Crystal; Symmetry; Case; Method; Remark; Result
Rb₅SeCl₃; No. 189; -; MACE-MPA-0+D3(BJ) (machine-learned potential); -; "single-crystal elastic constant C11 21.48 GPa; single-crystal elastic constant C12 15.48 GPa; single-crystal elastic constant C13 7.16 GPa; single-crystal elastic constant C33 20.59 GPa; single-crystal elastic constant C44 -2.20 GPa"
TaNa₃O₈; No. 121; -; MACE-MPA-0 (machine-learned potential); doubtful: it relaxed to a cell whose proportions differ from the given one's by over 8%; "single-crystal elastic constant C11 91.66 GPa; single-crystal elastic constant C12 40.93 GPa; single-crystal elastic constant C13 22.03 GPa; single-crystal elastic constant C33 42.57 GPa; single-crystal elastic constant C44 12.21 GPa"
BiCuLi₂; No. 225; -; PET-MAD-S 1.6 (machine-learned potential); -; "single-crystal elastic constant C11 34.34 GPa; single-crystal elastic constant C12 47.63 GPa; single-crystal elastic constant C44 41.67 GPa"
NiTi₂CN₂; No. 156; -; MACE-MPA-0 (machine-learned potential); -; "single-crystal elastic constant C11 335.8 GPa; single-crystal elastic constant C12 161.9 GPa; single-crystal elastic constant C13 104.2 GPa; single-crystal elastic constant C33 228.4 GPa; single-crystal elastic constant C44 -119.8 GPa"
Li₃SbTe₄; No. 221; -; PET-OMat-S (machine-learned potential); -; "single-crystal elastic constant C11 100.0 GPa; single-crystal elastic constant C12 -0.99 GPa; single-crystal elastic constant C44 -5.28 GPa"
Pb2ZrTiO6; Fm-3m; -; PBEsol; doubtful: the cell is unstable against strain in DFT; "single-crystal elastic constant C11 321.2 GPa; single-crystal elastic constant C12 109.7 GPa; single-crystal elastic constant C44 -8.81 GPa"
iron palladium; No. 221; -; MACE-MPA-0 (machine-learned potential); not the ground state; "single-crystal elastic constant C11 97.24 GPa; single-crystal elastic constant C12 172.5 GPa; single-crystal elastic constant C44 92.27 GPa"
delafossite AlAuO₂; No. 166; -; SevenNet-l3i5 (machine-learned potential); -; "single-crystal elastic constant C11 351.8 GPa; single-crystal elastic constant C12 138.0 GPa; single-crystal elastic constant C13 83.08 GPa; single-crystal elastic constant C33 294.1 GPa; single-crystal elastic constant C44 -62.25 GPa"
CuTa₃; No. 221; -; EAM (force field); -; "single-crystal elastic constant C11 63.76 GPa; single-crystal elastic constant C12 172.8 GPa; single-crystal elastic constant C44 103.2 GPa"
PtAu₂Ag; No. 216; -; PET-MAD-S 1.6 (machine-learned potential); -; "single-crystal elastic constant C11 109.6 GPa; single-crystal elastic constant C12 143.2 GPa; single-crystal elastic constant C44 64.02 GPa"
CuHgO2; P3m1; -; MACE-MPA-0 (machine-learned potential); -; "single-crystal elastic constant C11 82.59 GPa; single-crystal elastic constant C12 81.56 GPa; single-crystal elastic constant C13 59.95 GPa; single-crystal elastic constant C33 171.0 GPa; single-crystal elastic constant C44 -68.15 GPa"
MgAg₄Ge; No. 187; -; SevenNet-l3i5 (machine-learned potential); -; "single-crystal elastic constant C11 96.13 GPa; single-crystal elastic constant C12 76.02 GPa; single-crystal elastic constant C13 51.66 GPa; single-crystal elastic constant C33 123.7 GPa; single-crystal elastic constant C44 0.03 GPa"
MgMo; No. 221; on the lattice of TiMg; MACE-MPA-0 (machine-learned potential); -; "single-crystal elastic constant C11 15.10 GPa; single-crystal elastic constant C12 72.52 GPa; single-crystal elastic constant C44 75.66 GPa"
Ga₂In₂Sb₃F₃; No. 146; -; PET-MAD-S 1.6 (machine-learned potential); -; "single-crystal elastic constant C11 41.01 GPa; single-crystal elastic constant C12 43.40 GPa; single-crystal elastic constant C13 28.28 GPa; single-crystal elastic constant C33 38.21 GPa; single-crystal elastic constant C44 7.98 GPa"
hafnium germanate; No. 115; -; MACE-MPA-0 (machine-learned potential); doubtful: the cell is unstable against strain in DFT; "single-crystal elastic constant C11 271.6 GPa; single-crystal elastic constant C12 268.9 GPa; single-crystal elastic constant C13 64.08 GPa; single-crystal elastic constant C33 162.6 GPa; single-crystal elastic constant C44 -293.4 GPa"
Sr₃GeS; No. 156; -; MACE-MPA-0 (machine-learned potential); -; "single-crystal elastic constant C11 32.39 GPa; single-crystal elastic constant C12 33.94 GPa; single-crystal elastic constant C13 1.36 GPa; single-crystal elastic constant C33 28.29 GPa; single-crystal elastic constant C44 -40.18 GPa"